Formula  Space group  Theory  Remark  Highest optical phonon frequency at Γ [cm^-1]
ordered Hg0.5Zn0.5Se0.5Te0.5  P3m1  Stillinger-Weber (force field)  without LO-TO splitting  291
Hf2N2S  P6_3/mmc  PBEsol  without LO-TO splitting  625